Li2BaCd2Ge2 (space group R-3m) (-2% uniaxial strain along [1-100]) was studied in AM05, where its density of states within about 0.2 eV of the Fermi level equals 0.261 states/eV per atom.

monoclinic CoMnC$_2$ (space group Pm, no. 6) was studied in DFT-PBEsol, where its density of states within about 0.2 eV of the Fermi level equals 0.710 states/eV per atom, its mean Fermi velocity equals 2.388 10⁵ m/s, its spin polarisation near the Fermi level equals 30.18 % and its largest spin moment on one atom equals 1.756 μB.

orthorhombic Na$_3$BrI$_2$ (space group Imm2, no. 44) was studied in PET-OMAD-S (machine-learned potential), where its lowest optical phonon at the zone centre (negative if imaginary) equals 23.74 cm⁻¹.

Within SG4, hexagonal VKSe$_2$ (space group P6$_3$/mmc, no. 194) is found to have a lowest optical phonon at the zone centre (negative if imaginary) of 44.61 cm⁻¹.

cubic Mo$_2$Y$_2$O$_7$ (space group Fd$\bar{3}$m, no. 227) was studied in DFT-PBEsol, where its density of states within about 0.4 eV of the Fermi level equals 0.309 states/eV per atom, its spin polarisation near the Fermi level equals 80.41 % and its largest spin moment on one atom equals 1.685 μB.

Within DFT-PBEsol, rhombohedral Al$_3$ZnNb$_2$ (space group R$\bar{3}$m, no. 166) is found to have a computed band gap of 0.0 eV.

Within DFT-r2SCAN, tetragonal SnZnTi$_6$ (space group P4/mmm, no. 123) ((001) plane strained biaxially by +1.5%) is found to have a volume of 17 Å³ per atom.

monoclinic Mg$_2$STe (space group Cm, no. 8) was studied in MS0, where its energy relative to the I-42d order equals 45.08 meV/atom.